Calculated properties

crystal & symmetry & case & experiment & theory & remark & result \\
\hline
TaCu2LiS4 & P-42m & - & - & r²SCAN & - & density ρ 4.03 g/cm³; energy above the convex hull of competing phases 16 meV per atom; cohesive energy of the solid 4.57 eV per atom \\
ReYCs2N4 & Pmn21 & - & - & r²SCAN & - & high-frequency dielectric constant ε∞ (r2SCAN) 4.80 \\
PbMg3Ba2Sb3 & P-3m1 & - & - & r²SCAN & - & mean atomic volume 33.5 Å^3/atom \\
monoclinic BaCO3 & - & - & BaCO3 (phase not stated): static permittivity 8.53 (291 K, at 0.2 MHz) & HSE & - & static relative permittivity 7.9 \\
VO2F & Pmmn & - & - & HSE & - & calculated minimum vertical gap between the valence and conduction bands 3.26 eV \\
Ni3Ca2O8 & C2/m & - & - & Boltzmann equation in r2SCAN+U & - & off-diagonal share of the phonon thermal conductivity at 300 K in an r2SCAN+U BTE calculation 1.00 %; r2SCAN+U Boltzmann-transport phonon thermal conductivity anisotropy factor (highest/lowest direction) at T = 300 K 1.59; lattice thermal conductivity along the least conductive direction at 300 K (BTE, r2SCAN+U) 14.81 W/(m K); average phonon linewidth-to-frequency ratio at 300 K from the Boltzmann transport equation with r2SCAN+U 0.60 %; mean phonon thermal conductivity κph at 300 K calculated using r2SCAN with a Hubbard U correction 19.8 W/(m K) \\
Cu2SrGe2 & I4/mmm & - & - & r2SCAN+rVV10 & - & density ρ 6.58 g/cm³; energy above the convex hull of competing phases -17 meV per atom; cohesive energy of the solid 4.08 eV per atom; density of states at the Fermi level 0.30 per eV per atom \\
NiCr2O7 & P63/m & - & - & r2SCAN+U & the magnetic order is undecided & total magnetic moment per atom 0.00 μB/atom \\
Sc6Ti2O13 & Amm2 & - & - & LDA, for one domain at 0 K & - & absolute c-axis piezoelectric strain coefficient d33 0.0 pC/N \\
Pa2SrB2O8 & R-3m & - & - & r2SCAN+rVV10 & the magnetic order is undecided & total magnetic moment per atom 0.15 μB/atom \\
ZrTiO4 & I41/a & (001) surface & - & r2SCAN+rVV10 & - & surface energy per unit area 1.37 J/m² \\
SnO & P213 & - & SnO (P4/nmm): bulk modulus 35 GPa & r2SCAN+rVV10 & - & bulk modulus B 46 GPa \\